La2LuO6Y [P3m1], -1% biaxial strain in the (0001) plane by GGA-PBEsol -> strain energy per atom 2.288 meV per atom, average in-plane stress (tensile positive) -2.490 GPa
AlBiCo2 [P2_1], +0.5% uniaxial strain along [010] by GGA-PBE -> strain energy per atom 0.150 meV per atom, applied uniaxial stress (σ > 0 for tension) 0.628 GPa
beta-cristobalite O2Si [Fd-3m], +1% biaxial strain in the (111) plane, other dimensions held by PET-OMAD-S+D3(BJ) (machine-learned potential) -> strain energy per atom 3.660 meV per atom, average in-plane stress (tensile positive) 3.363 GPa
Al2B3N2P3 [Cm], +3% uniaxial strain along [010], other dimensions held by MACE-MPA-0 (machine-learned potential) -> strain energy per atom 5.687 meV per atom, applied uniaxial stress (σ > 0 for tension) 4.930 GPa